Calculated properties

| Formula | Functional | RA [fΩ m²] |
|---|---|---|
| clean Σ9(221) boundary in copper | LDA (CP2K, unrelaxed, basis: double-ζ polarised, mesh ang: 28, transmission mesh ang: 130) | 0.252 |
| Σ17(223) grain boundary in Cu (structure 2) with substitutional S at the large-volume site | r2SCAN (CP2K, on a learned potential's structure, mesh ang: 28, transmission mesh ang: 130) | 0.548 |
| (10-11) grain boundary in Ru with interstitial O at site 1 | r2SCAN (CP2K, on a learned potential's structure, mesh ang: 28, transmission mesh ang: 130) | 0.825 |
| Σ5 (210) boundary in molybdenum | r2SCAN (CP2K, on a learned potential's structure, f shell: True, mesh ang: 28, transmission mesh ang: 130) | 0.827 |